Simulation summary

SiC2N4 (Pn-3m); r2SCAN meta-GGA; volume 20.9 Å³ per atom
MgHgO2 (R-3m), uniaxial [0001] strain of +2.4%; r2SCAN meta-GGA; volume 13.5 Å³ per atom
Mg2ScAg3 (P4/mmm); HSE12s; volume 19.2 Å³ per atom
BaRa2PbF8 (P4/mmm); PET-MAD-S 1.6 (machine-learned potential); volume 20.3 Å³ per atom
PdAgSn4 (P4/mmm); r2SCAN meta-GGA; volume 24.0 Å³ per atom
InPd (P63/mmc); rev-vdW-DF2; volume 20.8 Å³ per atom
ScGaAl2N4 (Cmmm), +1% biaxial strain in the (100) plane; DFT (PBEsol); volume 9.5 Å³ per atom
NbPdPt (I4mm); WC; volume 15.9 Å³ per atom
CsKNaH2F (I4mm); DFT (PBEsol); volume 22.2 Å³ per atom
Ca2SrMg (Cmmm); HSE06 hybrid DFT; volume 41.1 Å³ per atom
Ba4AgAs (P2/m); vdW-DF2; volume 50.3 Å³ per atom
Ta2Se3 (P21/m), -2.4% biaxial strain in the (100) plane; MACE-MPA-0 (machine-learned potential); volume 20.0 Å³ per atom
AuCuInGaTe4 (I-4); DFT (PBEsol); volume 29.5 Å³ per atom
AgSr2LaSe4 (P2/m); DFT (PBEsol); volume 27.6 Å³ per atom
SrMgAg2AlIn (C2/m); r²SCAN+D4; volume 23.4 Å³ per atom
AuCoS2 (R-3m); DFT-LDA; volume 15.9 Å³ per atom